Task: estimate the HSE06 hybrid DFT result for the complex formed by aluminum replacing silicon and carbon on the silicon site in 3C-carborundum (in its lowest form at each charge) (remark: not checked against measurements).
Answer: lowest principal value of the elastic dipole (positive if it expands the crystal) (charge 0) -12.8 eV, middle principal value of the elastic dipole (positive if it expands the crystal) (charge 0) -7.4 eV and highest principal value of the elastic dipole (positive if it expands the crystal) (charge 0) -6.9 eV